DFT results

r2SCAN meta-GGA predicts that monoclinic Sb3O4Cl(100) (space group No. 13) (outermost layer half a layer of Cl, subsurface Sb, from the bulk band edges) has an ionization potential of 6.87 eV.
r²SCAN with HSE06 band edges gives N on Se's site in BaAgSeF (space group P4/nmm) (in the growth that favours it most) a formation energy in the +1 charge state with the Fermi level at the valence band maximum of 4.42 eV, a formation energy in the 0 charge state with the Fermi level at the valence band maximum of 4.71 eV and a formation energy in the -1 charge state with the Fermi level at the valence band maximum of 5.96 eV.
r2SCAN meta-GGA predicts that tetragonal Ni2LaGe2(001) (space group No. 139) (outermost layer half a layer of La, subsurface Ge) has a Δz of surface La (positive away from the slab center) of -0.35 Å.
r²SCAN with HSE06 band edges gives Mg on In's site in CrVO4-type InPO4 (space group Cmcm) (remark: further charges may be stable) an emission linewidth at room temperature for electron capture by the 0 charge state of 0.88 eV.
r2SCAN meta-GGA gives hexagonal In3Pt2PdY3(11-20) (space group No. 189) (outermost layer half a layer of In, subsurface 2 In and, on the other side, outermost layer half a layer of In, subsurface 2 Y) a surface energy γ̄ (mean of top and bottom surfaces) of 1.38 J m-2 and a mean tensile surface stress τ (in-plane average) of 1.2 N/m.
r²SCAN+rVV10 with HSE06 band edges gives H_i in monoclinic Sc2GeTe4 (space group No. 12) (at the defect's most favorable μ limit) a formation energy ΔE_f with the Fermi level at the center of the bandgap of 1.44 eV.
r²SCAN with HSE06 band edges predicts that Li_Pt in trigonal Li2PtI6O18 (space group No. 143) (remark: further charges may be stable) has a (−2/−3) CTL above the VBM of 1.50 eV and a (−2/−3) CTL below the CBM of 2.03 eV.
r2SCAN meta-GGA predicts that trigonal SrAs2O6(11-20) (space group No. 162) (outermost layer 2 O, subsurface O, from the bulk band edges) has a CBM depth below vacuum of 3.62 eV.
r2SCAN meta-GGA gives monoclinic yttrium cyanamide(110) (space group No. 12) (outermost layer CN2, subsurface Y) a surface energy of 0.74 J m-2.
r²SCAN with HSE06 band edges gives Ge on P's site in alpha-FeP4 (space group P21/c) (site 4e at 0.07 0.72 0.86) a (0/−1) CTL above the VBM of 0.81 eV and a (0/−1) CTL below the CBM of 1.23 eV.
r2SCAN meta-GGA gives the (110) surface of Ba2IrPtZn6 (space group Fm-3m) (ending in half a plane of Zn over Ba2IrPtZn2) a mean in-plane tensile surface stress of 0.4 N/m.
r2SCAN meta-GGA predicts that the F_O-N_O complex in anatase titanium(IV) oxide (remark: F_O–N_O(+6) has rearranged away from the named sites; F_O–N_O(+6) may not be converged) has a (+6/0) CTL above the VBM of 1.26 eV.
r2SCAN meta-GGA predicts that trigonal Mg4Bi2O9(0001) (space group No. 165) (outermost layer Mg, subsurface 3 O) has a calculated electronic band gap of the surface of 1.85 eV.
r2SCAN meta-GGA gives CsCl-type RhSc(111) (outermost layer half a layer of Rh, subsurface Sc) a mean in-plane tensile surface stress of 2.1 N/m.
r²SCAN+rVV10 with HSE06 band edges predicts that Mg_In in tetragonal SnIn2MgAs4 (space group No. 121) (at the defect's most favorable μ limit) has a formation energy ΔE_f with the Fermi level at the center of the bandgap of 0.54 eV.
HSE06 hybrid DFT predicts that ordered inverse spinel dimagnesium titanate(100) (outermost layer Mg3TiO4, subsurface 2 O and 2 Mg, from the bulk band edges) has a CBM depth below vacuum of 2.65 eV.